Calculated properties

PBEsol run on Ti adatom at a close-packed Ir(100) step (remark: the same calculation in r2SCAN+rVV10 missed its lab check on barriers) finished: upper-terrace diffusion barrier (hopping) = 0.963 eV, step-edge diffusion barrier (hopping along the step's foot) = 0.790 eV, energy barrier for an adatom at the upper step edge to hop down to the lower terrace = 1.556 eV, ES barrier for descent by hopping, E_saddle(step) − E_saddle(terrace) = 0.764 eV, downhill exchange barrier at the step, from the upper edge = 1.490 eV, EES (exchange), descent saddle relative to terrace saddle = 0.697 eV
B3LYP-D4/C-PCM with no outer waters run on aqueous [Sc(C4H5O6)(H2O)6]²⁺, dodecahedral, singlet, ligand bound by 1 alcohol OH and 1 carboxyl O, protonated at alcohol O, carboxyl O and coordinated alcohol O; ligand, in any protonation state: L-tartrate finished: Sc–O coordination distance for the bound carboxyl group = 2.103 angstrom, bond length from Sc to the ligand's alcohol OH = 2.270 angstrom, minimum Sc–O(H2O) bond distance = 2.221 angstrom, max. scandium–water bond length r(Sc–Ow) = 2.319 angstrom
DD-PBE0 on HSE06 geometries run on 4H-SiC (P63mc), vanadium (V, which isn't a vacancy) on Si's site next to a vacancy of C, 4H polytype, charge 0, spin 1/2, on the hexagonal site of C and the hexagonal site of Si, about Cs symmetry, nucleus: C with 4 Si at 1.87 to 1.89 Å, 3.46 Å from the atom with the most spin, mean of 2 alike finished: isotropic HFCC for ¹³C = -10.4 MHz, ¹³C anisotropic hyperfine parameter b (A∥ = a + 2b) = -1.33 MHz, net unpaired spin inside the atomic Voronoi polyhedron = -0.017 electrons
harmonic transition-state theory on rev-vdW-DF2 run on H₂O₂(ads) → 2 OH(ads) on Rh(111) with 11.9 preadsorbed O atoms per nm², 1.01 nm² surface supercell (remark: this method missed its lab check on clean surfaces' barriers; any barrier to entering the layer is left out) finished: log10 of the unblocked reaction probability per gas-surface encounter at 300 °C (no blocking by the layer) = -1.0
harmonic transition-state theory on optB88-vdW//rev-vdW-DF2 run on Ru(acac)2(CO)₂* → Ru(CH₃C(O)CHC(CH₂)O)(acac)(CO)₂* + H* on Ru(0001)/NH (3.8 NH per nm²), 1.59 nm² cell, acac: acetylacetonate (remark: the same calculation in rev-vdW-DF2 missed its lab check on clean surfaces' barriers; any barrier to entering the layer is left out; may be too fast, as any rise to the separated fragments isn't counted) finished: log10 of the unblocked reaction probability per gas-surface encounter at 300 °C (no blocking by the layer) = 0.0
HSE06 ΔSCF on r²SCAN+rVV10 geometries run on clean InAs(110), surface In atom (bonded to 3 As, and to C of the adsorbate; 0.1 Å below the adsorbate-free surface's top heavy atom) beside the adsorbed product of the step ZnEt2 → ZnEt* + Et*, adsorption density 0.64 nm⁻² (remark: its lab check passed, but had no case like this; its calibration, in a metal, may not carry over; the product may have lower forms) finished: EB(In 3d5/2) (adsorbate-free surface E_vac = 0, calibrated to one experimental line) = 448.72 eV
DD-r²SCAN run on zinc-blende GaP (F-43m), Ti on Ga's site, net spin 1 μB at charge 0 and 2 μB at charge -1 (remark: such values missed their lab check) finished: structural relaxation energy of the q = 0 state from the atomic positions of the q = -1 state = 0.10 eV, electron–phonon coupling strength (Huang–Rhys factor) in charge state 0, from the geometry of charge state -1 = 3.5, effective vibrational energy ħΩ of the charge 0 state along the 0/-1 configuration coordinate = 24 meV, structural relaxation energy of the q = -1 state from the atomic positions of the q = 0 state = 0.10 eV, electron–phonon coupling strength (Huang–Rhys factor) in charge state -1, from the geometry of charge state 0 = 3.4, effective vibrational energy ħΩ of the charge -1 state along the 0/-1 configuration coordinate = 25 meV
PBEsol ΔSCF on r²SCAN geometries run on amorphous SiO₂ capacitor with W(110) electrodes and 1.8 excess O atoms per nm², O atom (bonded to 2 Si at 1.63 Å and 1 La at 2.71 Å; bonded to the added La; 4.5 Å into the amorphous SiO2 from the electrode's outer plane) at La on Si's site (3.0 Å into the amorphous SiO2 from the electrode's outer plane) in a stack (remark: atoms' shifts narrowly missed their lab check; one small model of the interface; the stack has a lower, rebuilt form; includes a wider rearrangement of the stack; atoms move off their sites; the shift's zero is unsure by a few tenths of an eV) finished: ΔBE(O 1s) vs. the defect-free a-SiO₂ average at 3–5.5 Å from the metal = 0.85 eV, initial-state part of the O 1s XPS chemical shift, measured from the mean line position 3–5.5 Å away from the metal in amorphous SiO₂ with the defect absent = 0.85 eV, O 1s final-state shift relative to the mean line of defect-free amorphous SiO₂ between 3 and 5.5 Å from the metal = 0.00 eV
r2SCAN run on N dangling bond (back-bonded to two Si atoms) with added F near the Si₃N₄/Si(001) interface, depth in a-Si₃N₄ = 1.4 Å, relative to interface 2 (remark: one site in one model; the site was built around H, so may be tight; a lower structure may be missing; not checked against measurements) finished: E_bind(F) referenced to F interstitial 4.5 Å deep in a-Si₃N₄, EF = EV of Si, positive for binding = -1.11 eV, E_bind(F) referenced to F interstitial 4.5 Å deep in a-Si₃N₄, EF = (EV + EC)/2 of Si, positive for binding = -1.87 eV, E_bind(F) referenced to F interstitial 4.5 Å deep in a-Si₃N₄, EF = EC of Si, positive for binding = -2.63 eV
LAK on r²SCAN geometries run on amorphous multicomponent oxide with In, Ga and Zn cations in a mole ratio of 1:3:6, O atom (bonded to 1 In, 1 Ga and 2 Zn; 3.52 Å from the defect) (the lower in coupling of 2 such) at interstitial H (charge +1; as a hydroxyl; nearest metals Ga at 2.4 Å, Ga at 2.5 Å, Zn at 2.8 Å, In at 3.4 Å and Zn at 3.5 Å) (remark: such values missed their lab check; a learned potential made the glass) finished: ¹⁷O C_Q = -4.11 MHz
transition-state theory on rev-vdW-DF2//r²SCAN+rVV10 run on ZrF₄ (β polymorph), (100) surface, ligand transfer F* + TiCl4 → Cl* + TiFCl3, which hands Cl to a top Zr atom (originally bonded to 6 F; already with 1 Cl in place of as many F), surface unit cell of 1.54 nm² (remark: r2SCAN+rVV10 missed its lab check on barriers; a higher saddle may lie on the way; a lower path may exist) finished: log10(rate/s⁻¹) per free site, from the gas at 1 Torr and 150 °C = -5.9, log10(rate/s⁻¹) per free site, from the gas at 1 Torr and 250 °C = -4.6, log10(rate/s⁻¹) per free site, from the gas at 1 Torr and 350 °C = -3.8, log10 of the surface reaction rate constant in s⁻¹ at 150 °C, from the adsorbed state = 1.6, log10 of the surface reaction rate constant in s⁻¹ at 250 °C, from the adsorbed state = 3.7, log10 of the surface reaction rate constant in s⁻¹ at 350 °C, from the adsorbed state = 5.1
HSE06 on r²SCAN geometries run on amorphous In-Ga-Zn oxide (In:Ga:Zn = 2:1:3), In atom (bonded to 4 O; to 5 O without the defect; 2.46 Å from the defect) at an O vacancy (charge +2; the missing O was bonded to 2 In and 1 Zn; nearest metals In at 2.3 Å, In at 2.5 Å, Zn at 2.8 Å, Ga at 2.9 Å and Ga at 3.0 Å) (remark: such values missed their lab check, which had only other elements; a learned potential made the glass) finished: ¹¹⁵In NMR quadrupolar coupling parameter C_Q = 258 MHz
HSE06 run on Si dangling bond (backed by two Si and one O) with added O near the interface of HfO2/SiO2 on Si(001), 0.6 Å inside the Si from interface 1, where its top (001) surface meets SiO₂ (remark: one site in one model; the passivant also bonds to other atoms) finished: total spin magnetic moment (q = -1) = 0.00 Bohr magnetons, minimum bond length at the O atom (O–Si bond), charge state -1 = 1.596 angstrom, net atomic charge on the O atom from IAO population analysis, charge state -1 = -0.90 e
PBEsol on r²SCAN geometries run on Si_i in amorphous W₆₄B₂₀N₁₆, seeded in the largest open-volume sites and relaxed, site-averaged (remark: the same calculation in r2SCAN missed its lab check; a learned potential made the glass; a lower path may be missing; single hops understate the barrier to diffusion) finished: lowest barrier for a single hop = 1.70 eV, E_sol(TS) of the lowest-barrier hop, ref. bulk Si = 1.40 eV
rev-vdW-DF2 run on lone aluminum adatom on monolayer WS₂ (remark: the same calculation in r2SCAN+rVV10 missed its lab check on barriers) finished: surface migration energy by the hopping mechanism, easiest direction = 0.158 eV
PBE0-D3(BJ)/SMD//B3LYP-D4 with no outer waters run on aqueous conversion of [Zr(C6H5O3)(OH)3(H2O)] (distorted octahedral, singlet, ligand bound by 1 carbonyl O and 1 phenolic O) to [Zr(C6H5O3)(OH)3(H2O)2] (pentagonal bipyramidal, singlet, ligand bound by 1 carbonyl O and 1 phenolic O), balanced by liquid water; ligand, in any protonation state: maltolate (remark: not checked against measurements) finished: standard Gibbs energy difference (products − reactants) at 25 °C = 31.3 kJ mol⁻¹
LC-ωPBE-D3(BJ)/SMD//B3LYP-D4 run on aqueous cleavage of the Ga-O bond of Ga(OH)2(H2O)-OSn(OH)3 (a cluster model of an oxide of In, Ga, Zn or Sn, such as IGZO or ITO) by oxalic acid, 1 M etchant, 3 more waters treated explicitly, bond from the metal to the incoming group forms first (remark: this method missed its lab check; includes the metal's uptake of water; the metal may hold too few waters; forms with a further bridge, which can be much lower, were left out) finished: free energy of the pre-reaction complex with respect to the isolated reactants at 25 °C = -77.8 kJ mol⁻¹, G(first intermediate) − G(separated reactants) at 25 °C (intermediate with the bond intact and a new non-water group on the metal) = -85.4 kJ mol⁻¹, ΔG(TS3, Ga–O cleavage) vs. separated reactants at 25 °C = -74.9 kJ mol⁻¹
r2SCAN run on Ni-Al compound Ni₂Al₃ (P3̄m1), sulfur hopping between interstitial positions, S displacing Ni from its lattice site at rest, top saddle point for migration within (001), 5 Ni + 4 Al neighbours, Al host atoms off their ideal sites finished: minimum S-Ni distance = 2.22 angstrom, minimum S-Al distance = 2.59 angstrom, d(S–V_Al) with the vacancy at the nearest ideal Al site = 0.32 angstrom, jump length of S = 1.44 angstrom
rev-vdW-DF2 run on atomic Cl adsorbed on Si-terminated tetragonal WSi2(112) precovered with 12.1 O per nm², 1.24 nm² cell (remark: the surface itself rearranges; the layer rearranges into a higher form than its reference, and a lower one may exist; may include a further rebuilding of the surface) finished: net charge of the adsorbed species by Bader analysis = -0.73 e, work function change upon adsorption, ΔΦ = -0.31 eV, highest unscaled harmonic adsorbate frequency ω_max = 383 1/cm
ωB97M-V/C-PCM//B3LYP-D4 run on the aqueous cleavage of the Ge-Si bond of Ge(SiH3)(OH)2-SiH3 (a cluster model of SiGe) by water, 4 further explicit waters, in pure water, associative path (remark: this method missed its lab check; ωB97M-V's barriers for Ge and SiGe are far above those from measured etch rates) finished: largest free energy barrier at 25 °C measured from the reactants or any preceding minimum = 162.9 kJ mol⁻¹, decadic logarithm of the Eyring–Polanyi rate per bond in s⁻¹ at 25 °C in neat water = -15.8
transition-state theory on rev-vdW-DF2//r²SCAN+rVV10 run on clean (101̄0) face of AlN, reaction GeH4(g) → GeH3* + H* (dissociative adsorption; GeH3 goes to the N atom and H to the Al atom) at two bonded surface atoms (bare Al and bare N), surface cell area 1.23 nm² (remark: r2SCAN+rVV10 missed its lab check on barriers) finished: log10(rate/s⁻¹) per free site from the gas at 1 Torr, 1100 °C = 3.1, log10(rate/s⁻¹) per free site from the gas at 1 Torr, 1350 °C = 3.1, log10(rate/s⁻¹) per free site from the gas at 1 Torr, 1600 °C = 3.1, log10 of the surface reaction rate constant in s⁻¹, starting from the adsorbed state, at 1100 °C = 10.7, log10 of the surface reaction rate constant in s⁻¹, starting from the adsorbed state, at 1350 °C = 10.9
r²SCAN+rVV10 run on hydroxylated m-HfO₂(1̄11) with terminal and bridging OH coverages of 2.3 and 2.3 nm⁻², O atom (in C8H20N2OTa; bonded to H and Ta, and to Hf of the surface) of the adsorbed product of the step O-Ta(NtBu)(NEt2)2* + H2O → O-Ta(NtBu)(NEt2)(OH)* + HNEt2 (earlier: Ta(NtBu)(NEt2)3 binds at O-H and loses NEt2 as HNEt2), adsorption density 0.76 nm⁻² (remark: the product may have lower forms) finished: internuclear distance of the oxygen-hydrogen bond = 0.96 angstrom, internuclear distance of the oxygen-tantalum bond = 2.05 angstrom, bond length between adsorbate O and surface Hf = 2.22 angstrom, z − z(top heavy atom of the adsorbate-free surface) = 0.3 angstrom
TASK on r²SCAN geometries run on MgZnO₂ (Pmc21) with 12.5% of the Mg sites occupied by Al (2.6×10²¹ cm⁻³), long-range-ordered alloy, regularly spaced neutral dopants, constrained to the pristine r2SCAN cell, no SO coupling (remark: not checked against measurements) finished: height of the Fermi level above the conduction band bottom = 1.495 eV
r2SCAN run on added oxygen atom in amorphous Ti₄₇N₃₃O₂₀, zero-point energy omitted, average of the model structures (remark: not checked against measurements; the glass itself settled at a site, which makes this unsure; a cell of the glass isn't fully settled; a most stable site has a host atom moved to another place, and a lower one may have been missed; a learned potential made the glass) finished: dissolution energy per atom from gaseous triplet O₂ at the most stable site = -4.95 eV
DD-PBE0 on HSE06 geometries run on h-BN (P6₃/mmc), V_N-C_B pair, at the measured lattice, charge -1, spin 1/2, about C1 symmetry, nucleus: B with 2 N at 1.44 to 1.54 Å and 1 C at 1.71 Å, 1.71 Å from the atom with the most spin (remark: this charge is never the stable one) finished: ¹¹B isotropic HFCC = -25.4 MHz, A_dip(¹¹B) (A∥ = A_iso + 2A_dip) = 2.06 MHz, CQ(¹¹B) = 3.44 MHz, net unpaired spin inside the atomic Voronoi polyhedron = 0.041 electrons
binary-encounter-Bethe (BEB) theory on Hartree-Fock orbitals with an ωB97M-V threshold run on gaseous Sn(SH)2, name: bis(sulfanyl)tin (remark: this method missed its lab check) finished: maximum of the total ionization cross section σ_ion(E) for electron collisions = 12.4 Å²
r²SCAN on r²SCAN+rVV10 geometries run on clean MgO(100), surface O atom (bonded to 4 Mg, and to C of the adsorbate; 0.3 Å above the adsorbate-free surface's top heavy atom) beside intact adsorbed hexafluorobutadiene, adsorption density 0.71 nm⁻² (remark: at best metastable, as a reacted form is lower) finished: ground-state partial charge on O from Bader analysis = -1.43 e, final-state Bader charge of O, including the core-hole charge = -0.82 e
PBEsol run on wurtzite ZnO, Naᵢ defect, in the q = +1 charge state finished: Na–O distance to the 3 nearest O neighbors = 2.14 angstrom, radial force constant kr between Na and each of its 3 nearest O neighbours = 4.2 eV/Å², Na–Zn distance to the 3 nearest Zn neighbors = 2.35 angstrom, radial force constant kr between Na and each of its 3 nearest Zn neighbours = 5.0 eV/Å², distance from Na to each of its 4th through 6th closest O neighbors = 2.36 angstrom, k_stretch(Na–O) for the 4th–6th nearest O = 0.9 eV/Å²
PBEsol run on a single C adatom on W(211) finished: shortest distance to an W atom at the transition state of the lowest-barrier hop = 1.93 angstrom, adatom z coordinate at the saddle point of the easiest hop, with the clean surface's topmost atom at z = 0 = 1.36 angstrom, net Bader charge at the saddle point of the lowest-energy hopping path = -1.01 e, size of the adatom's Hirshfeld spin moment at the activated state of the easiest hop = 0.00 Bohr magnetons
r²SCAN ΔSCF on r²SCAN+rVV10 geometries run on H-terminated Si₀.₅Ge₀.₅(100)-(2×1) (one H per dimer atom), Ti atom (in Cl3Ti; bonded to 3 Cl, and to Si of the surface) of the adsorbed product of the step Si-H* + TiCl4 → Si-TiCl3* + HCl, adsorption density 0.82 nm⁻² (remark: not checked against measurements; one random arrangement of the alloy; the product may have lower forms; less sure, as electrons probably drifted into a level that the hole pulls down; less sure for a transition metal in a compound) finished: shift in Ti 2p3/2 core ionisation energy relative to titanium attached to 4 Cl in TiCl₄ gas = -4.08 eV, Ti 2p3/2 final-state shift (screening part only) vs. Ti bonded to 4 Cl in TiCl₄(g) = -2.92 eV
LAK ΔSCF on r²SCAN geometries run on amorphous In-Ga oxide (In:Ga = 1:5), O atom (of a hydroxyl; neighbours Ga at 1.86 Å (which has 5 O), In at 2.26 Å (6 O); H at 0.982 Å; 0.98 Å from the defect) at interstitial H (charge +1; as a hydroxyl; nearest metals Ga at 2.3 Å, Ga at 2.5 Å, Ga at 2.7 Å, In at 2.9 Å and In at 3.1 Å) (remark: a learned potential made the glass; without the cell's charged background, about 0.2 eV higher per unit of positive charge) finished: core-electron binding energy shift ΔCEBE of O 1s from the O mean in the defect-free film = 0.83 eV
rev-vdW-DF2//r²SCAN+rVV10 run on clean Si(001)-2×1, strained by −3.0% in its plane, neutral Ga atom on Si's site, 2.22 nm² cell (remark: r2SCAN+rVV10 missed its lab check; may include the trapping of the dopant's carrier) finished: ΔE_seg (L9 → L1, surface layer), <0 favourable = -0.83 eV, segregation energy to the 2nd atomic layer from the 9th (negative = energetically favored) = -0.31 eV, segregation energy from layer 9 to layer 3 (between dimer rows), negative if favorable = -0.25 eV, E_seg(9→3), site below a dimer row, negative = favourable = -0.33 eV, layer-9-to-layer-4 segregation energy, inter-row position, negative values favour segregation = -0.16 eV, segregation energy from the ninth to the fourth atomic layer (under a dimer row), negative if favourable = 0.00 eV